Computed values

Compound, Space group, Functional, Minimum optical phonon frequency ω_min at the Γ point (imaginary modes negative) [cm-1]
Ga5AlAs6 (gallium aluminum arsenide), "Pm, #6", PET-OMat-S (machine-learned potential), 53.88